First-principles data

Task: estimate the r²SCAN on r²SCAN+rVV10 geometries result for the adsorbed product of the step O-GaMe2* + H2O → O-GaMe(OH)* + CH4 (earlier: GaMe3 binds at O-H and loses Me as CH4) on hydroxyl-covered wurtzite-type ZnO(0001) bearing 5.6 bridge-bonded OH groups per square nanometer (adsorbed at an areal density of 0.92/nm²) (remark: the slab has an unscreened polarization field; the product may have lower forms).
Answer: change in vacuum level on adsorption (after minus before) 0.89 eV

Q: What does r²SCAN on HSE06 geometries give for a nearest-neighbor $\mathrm{Zr_{Al}}$–$\mathrm{S_{N}}$ pair in aluminum nitride (AlN) (charge -1, spin 1/2, about C1 symmetry, nucleus: N with 3 Al at 1.81 to 1.86 Å and 1 Zr at 2.13 Å, 2.13 Å from the atom with the most spin) (remark: the ground state is unsure; in a test radical the isotropic part was over 25% off the all-electron value)?
A: The isotropic part of the nitrogen-14 hyperfine tensor is 1.73 MHz and the ¹⁴N anisotropic hyperfine constant b (A∥ = a + 2b) is 2.05 MHz.

Q: What does transition-state theory on RPBE//r²SCAN+rVV10 give for the reaction O-Mn(EtCp)* + N2H4 → O-Mn(NHNH2)* + EtCpH (co-reactant's ligand exchange; following O-H* + Mn(EtCp)2 → O-Mn(EtCp)* + EtCpH; the grafted Mn is bonded to one O and one OH of the surface) on α-cristobalite SiO2(101) with 4.9 single silanols per nm² (1.63 nm² cell) (remark: r2SCAN+rVV10 missed its lab check on barriers)?
A: The log10 of the surface reaction rate constant in s⁻¹, starting from the adsorbed state, at 300 °C is 5.3 and the log10 of the surface reaction rate constant in s⁻¹, starting from the adsorbed state, at 400 °C is 6.3.

Task: estimate the ωB97M-V//ωB97X-D3(BJ) result for gaseous Mo(SiCl3)Br3.
Answer: multiplicity of the most stable spin state 3

Task: estimate the PBEsol on r²SCAN geometries result for vacancy-assisted K migration in nickel silicide (NiSi$_{2}$) [Fm-3m] (occupying the Si lattice site, associated with a missing Si atom) (remark: not checked against measurements).
Answer: solute–vacancy binding energy (positive = attractive) 1.82 eV

Q: What does transition-state theory on r²SCAN+rVV10 with PBEsol's prefactor give for a single Ag atom adsorbed at the B step edge (triangular microfacet) of Ti(0001) (remark: this method missed its lab check on barriers)?
A: The hop frequency per pathway along the bottom of the step at 25 °C is 2.7e+06 s⁻¹, the hop frequency per pathway along the bottom of the step at 100 °C is 3.7e+07 s⁻¹, the hop frequency per pathway along the bottom of the step at 250 °C is 7.3e+08 s⁻¹ and the hop frequency per pathway along the bottom of the step at 400 °C is 3.8e+09 s⁻¹.

Q: What does LAK on r²SCAN geometries give for a metal with a share of the trapped electrons at an O vacancy (charge 0) in amorphous In-Ga-Zn-O (In:Ga:Zn = 3:2:1) (remark: such values missed their lab check; a learned potential made the glass; some sites aren't minima in HSE06; some sites include a lasting rearrangement of the glass)?
A: The absolute ⁷¹Ga C_Q (mean of 19 sites where that metal is Ga) is 19.2 MHz, the minimum absolute ⁷¹Ga quadrupolar coupling constant C_Q among 19 sites where that atom is Ga is 13.6 MHz, the greatest absolute value of e²qQ/h (C_Q) for ⁷¹Ga among 19 such sites occupied by gallium is 31.0 MHz and the SD (1σ) of absolute ⁷¹Ga C_Q values (19 Ga sites) is 4.3 MHz.

Q: What does hybrid DFT (HSE06) give for a nearest-neighbor $\mathrm{N_{C}}$–$\mathrm{C_{Si}}$ pair in 4H-SiC (4H polytype, charge 0, spin 1/2, on the hexagonal site of C and the quasi-cubic site of Si, about Cs symmetry, nucleus: Si with 4 C at 1.88 to 1.91 Å, 2.66 Å from the atom with the most spin) (remark: the isotropic part lacks core polarization)?
A: The weakest principal silicon-29 hyperfine coupling is -53.8 MHz, the ²⁹Si A-tensor principal component of second-largest magnitude is -55.4 MHz and the ²⁹Si principal hyperfine coupling constant of largest magnitude is -66.2 MHz.

Task: estimate the rev-vdW-DF2 result for H2O adsorbed on Rh(111) precovered with 11.9 F per nm² (1.01 nm² cell).
Answer: net Bader charge of the adsorbate 0.24 e, adsorption-induced work function shift Δφ -0.35 eV and maximum harmonic vibrational wavenumber of the adsorbate 3191 1/cm

Q: What does HSE06 on r²SCAN geometries give for an In atom (bonded to 7 O; to 6 O without the defect; 2.60 Å from the defect) at interstitial H (charge -1; as a hydroxyl; nearest metals In at 2.6 Å, In at 2.6 Å, In at 2.6 Å, Ga at 2.8 Å and In at 2.9 Å) in amorphous indium gallium oxide with an atomic In:Ga ratio of 2:1 (remark: such values missed their lab check, which had only other elements; a learned potential made the glass; it may ionize in a larger cell; metals trap two of the electrons, and in HSE06 such forms are almost never as stable as charge +1)?
A: The C_Q (e²qQ/h) of ¹¹⁵In is -155 MHz.

Task: estimate the optB88-vdW//rev-vdW-DF2 result for the reaction Si2H6* → SiH3SiH2* + H* on Si-terminated MnP-type RhSi(011) (axes b < a < c) precovered with 4.4 PF3 per nm² (simulation cell of 1.58 nm² in the surface plane) (remark: not checked against measurements; an adsorbed state may be short-lived).
Answer: surface reaction energy ΔE, each adsorbate in its own cell -0.22 eV

Task: estimate the r²SCAN with HSE06 band edges result for Zn on Hf's site in HfZrO4 [P-1] (an ordered alloy) (remark: a further charge may be stable).
Answer: maximum stable charge state 0.00 e and lowest stable defect charge state -2 e

Task: estimate the optB88-vdW//rev-vdW-DF2 result for PtF$_{3}$_ads on platinum (111) (remark: the same calculation in rev-vdW-DF2 missed its lab check).
Answer: adsorption energy E$_{ads}$ (negative = bound) -3.51 eV and formation energy w.r.t. Pt(s) + HF(g) + H$_{2}$(g) 2.01 eV

Task: estimate the harmonic transition-state theory on RPBE//rev-vdW-DF2 result for the reaction Ru(EtCp)(dmpd)* → Ru(CH3C(CH)CHC(CH2)CH3)(EtCp)* + H* on Ru(10-15) precovered with 11.8 H per nm² (1.69 nm² cell, dmpd: 2,4-dimethylpentadienyl) (remark: may be too fast, as any rise to the separated fragments isn't counted; the reactant is unbound in this method, so this means little).
Answer: base-10 logarithm of the forward reaction rate constant in s⁻¹ at 200 °C 13.0, base-10 logarithm of the forward reaction rate constant in s⁻¹ at 300 °C 13.1 and base-10 logarithm of the forward reaction rate constant in s⁻¹ at 400 °C 13.1

Task: estimate the B3LYP-D4/C-PCM result for the second transition state in the aqueous oxidation of the Si-Si bond of SiF3-SiH3 (a cluster model of silicon) by H2O2 with HCl (3 further explicit waters, etchant at 1 mol/L, its parts already together, multistep oxidation; at this point: 2 Si-O bonds form, Si-Si breaks and O-O breaks).
Answer: interatomic distance r(Si-Si) for the bond to the departing group 2.408 Å, magnitude of the unstable-mode frequency 316 1/cm, incipient Si–O bond length 2.823 Å and entering group–reaction centre–leaving group angle 107 deg

Q: What does RPBE on rescaled r²SCAN geometries give for a freestanding 1.87-nm-thick (110)-oriented thin film of tantalum nitride (TaN) [Fm-3m] (12 atomic layers thick, [001] transport direction, T = 300 K) (remark: not checked against measurements)?
A: The Sharvin conductance per unit width with E$_{F}$ shifted by -0.2 eV is 17.1 G₀/nm, the Sharvin conductance per unit width with E$_{F}$ shifted by -0.1 eV is 16.2 G₀/nm, the Sharvin conductance per unit width with E$_{F}$ shifted by +0.1 eV is 14.8 G₀/nm and the Sharvin conductance per unit width with E$_{F}$ shifted by +0.2 eV is 13.8 G₀/nm.

Q: What does r²SCAN+rVV10 give for the band of the Si-N stretch of NH bonded to Hf and Si (mixed with the twist of NH2 bonded to Hf and Si; one mode per cell) at the reacting site after the step N-H* + N-Hf(NH2)3* → (N)2Hf(NH2)2* + NH3 (earlier: HfCl4 binds at N-H and loses Cl as HCl, then NH3 replaces the grafted group's Cl with NH2, releasing HCl (three times)) on β-phase Si$_{3}$N$_{4}$ (0001) surface with areal densities of 6.0 NH$_{2}$/nm² and 6.0 NH/nm² (lateral cell size 1.5 nm²) (remark: not checked against measurements; the product may have lower forms)?
A: The integrated IR absorption intensity per cell, polarised along the surface normal is 120 km/mol.

Task: estimate the DFT (r2SCAN) result for interstitial H near SiO$_{2}$ on Si-strained Si$_{0.5}$Ge$_{0.5}$(001) (distance to interface 2 = 0.4 Å, in a-SiO$_{2}$, CN(Si) = 1 at q = +1, CN(Si) = 1 at q = -1) (remark: one site in one model; its rebonding leaves an atom further out short of a bond; the same calculation in HSE06 missed its lab check).
Answer: energy of the 0/-1 transition level relative to the valence-band edge of Si$_{0.5}$Ge$_{0.5}$ 0.24 eV

Q: What does LAK on r²SCAN geometries give for an O atom (bonded to 4 Zn; 3.90 Å from the defect) at interstitial H (charge -1; as H on metal; nearest metals Zn at 1.7 Å, Zn at 1.7 Å, Zn at 2.6 Å, Zn at 2.7 Å and Zn at 2.9 Å) in amorphous indium zinc oxide with an atomic In:Zn ratio of 1:2 (remark: such values missed their lab check; a learned potential made the glass; usually not the lowest form at this charge; includes a lasting rearrangement of the glass)?
A: The oxygen-17 quadrupolar coupling C_Q is 1.08 MHz.

Task: estimate the r²SCAN+rVV10 result for polar orthorhombic (Pca21) Hf$_{0.5}$Zr$_{0.5}$O$_{2}$ with Mg on 6.25% of the cation sites and compensating vacancies on 3.12% of the O sites (coherent with the (111) plane of the polar phase at 0% biaxial strain, in its own most stable orientation, one SQS supercell (Hf$_{15}$Zr$_{15}$Mg$_{2}$O$_{62}$)) (remark: not checked against measurements).
Answer: shortest lattice parameter of the pseudocubic cell 5.051 Å, median of the three pseudocubic lattice parameters 5.064 Å and largest of the three pseudocubic cell lengths 5.229 Å

Q: What does DFT (r2SCAN) give for an O atom (bonded to 2 Ga and 2 Zn; 3.04 Å from the defect) at an O vacancy holding one H (charge +1; as H on metal; the missing O was bonded to 2 Ga and 1 Zn; nearest metals Zn at 1.9 Å, Ga at 2.0 Å, Ga at 2.4 Å, Zn at 3.2 Å and Ga at 3.3 Å) in amorphous Ga-Zn oxide (Ga:Zn = 1:2) (remark: not checked against measurements; a learned potential made the glass; without the cell's charged background, about 0.2 eV higher per unit of positive charge; with the core hole its sign may differ)?
A: The initial-state O 1s core-level binding energy shift relative to the O average in the defect-free film is 0.04 eV and the initial-state oxygen 1s core-electron binding energy minus that of the same atom without the defect is 0.20 eV.

Task: estimate the r²SCAN+rVV10 result for HBr-covered Si(100), 5.1 molecules/nm² adsorbed on the clean p(2×2) buckled-dimer reconstruction (lateral cell area of 1.18 nm²) (remark: a rebuilt layer, which a real surface needn't reach; from a provisional projection).
Answer: ⟨ICOHP⟩ of intact Si–Si back bonds, before modification, surface Si sites taking up 1 added H -5.51 eV and post-modification mean ICOHP of surviving Si-Si back bonds at surface Si bonded to 1 added H -5.41 eV

Q: What does rev-vdW-DF2 give for the formation of SiH$_{2}$N(C(CH$_{3}$)(NCH(CH$_{3}$)$_{2}$))(CH(CH$_{3}$)$_{2}$)* and H* from SiH$_{3}$N(C(CH$_{3}$)(NCH(CH$_{3}$)$_{2}$))(CH(CH$_{3}$)$_{2}$)* on the (0001) surface of cobalt (remark: this method missed its lab check; the path may rise further; it probably has a faster way to split; only an estimate, as no saddle converged; further bonds break past the saddle)?
A: The energy of the activated complex relative to the reactant in the gas phase is -0.39 eV.

Task: estimate the DD-PBE0 on HSE06 geometries result for a nearest-neighbor $\mathrm{Si_{Ga}}$–$\mathrm{Li_{Ga}}$ pair in beta-Ga$_{2}$O$_{3}$ (charge +1, spin 1, on the Ga site with 4 O at a mean 1.84 Å and the Ga site with 4 O at a mean 1.84 Å, about C1 symmetry, nucleus: Si with 4 O at 1.61 to 1.67 Å, part of the defect, 3.52 Å from the atom with the most spin) (remark: the isotropic part lacks core polarization).
Answer: Fermi-contact hyperfine coupling a for silicon-29 0.11 MHz and ²⁹Si anisotropic hyperfine parameter b (with A∥ = a + 2b) -0.19 MHz